HSE06 gives an O atom (bonded to 1 Si at 1.59 Å and 1 Hf at 2.03 Å with an angle of 100°; 4.5 Å from the defect's centre; 0.8 Å into the amorphous SiO2 from the interface) at an O vacancy (charge 0; 0.4 Å into the orthorhombic Hf0.5Zr0.5O2 from the interface) in a stack of orthorhombic Hf0.5Zr0.5O2(100) film on an amorphous SiO2 substrate (remark: one small model of the interface; the alloy is an ordered stand-in) a net charge on O from ground-state IAO population analysis of -0.87 e.